We ran DFT-r2SCAN on Mn3Co4Ge in I4/mmm and found that its enthalpy of formation is -0.19 eV atom⁻¹. When CoNi2Be3 in P-3m1 (double counting: fixed, bands: r2scan, kelvin: 600) is calculated with r2SCAN+DMFT at 600 K with a fixed double counting, paramagnetic, the energy gap from paramagnetic DMFT is 0.0 eV, the DMFT mass enhancement 1/Z is 1.33, the Sommerfeld coefficient γ per formula unit from DMFT is 4.4 mJ/(mol K²), the max. long-lived local moment mz (DMFT, PM phase) is 0.08 μB and the maximum DMFT instantaneous local moment √⟨m_z²⟩ is 1.24 μB.